{"formula": "N2 bound to the (001) face of NaF", "xc": "PBE-D3", "distance from the adsorption site [Å]": 2.69, "shift of the vacuum level [eV]": -0.031}
{"formula": "H2O on Na in LiF(001) at −2% strain", "xc": "PBE-D3", "distance from the adsorption site [Å]": 2.39, "shift of the vacuum level [eV]": 0.15}
{"formula": "N2/MgO(001) (Zn site, ε = −1%)", "xc": "PBE-D3", "distance from the adsorption site [Å]": 3.43, "shift of the vacuum level [eV]": 0.026}